Calculated properties

When the reaction GeH4(g) + H* → GeH3* + H2(g) (exchange with a surface group; the molecule's Ge atom gives one of its own H atoms to the leaving group, and takes the surface's) at a surface Si atom on H-terminated Si(001)-(2×1) (surface cell area 2.36 nm²) is calculated with r2SCAN+rVV10, the length of the new Ge-Si bond in the product is 2.37 Å and the length of the new Ge-H bond in the product is 1.53 Å.